Simulation summary

r²SCAN gives RhLi₄SbO₆ [C2] (at 300 K) a frequency ω at which the normalized cumulative κL reaches 50% of 67 1/cm and a frequency ω at which the normalized cumulative κL reaches 90% of 199 1/cm.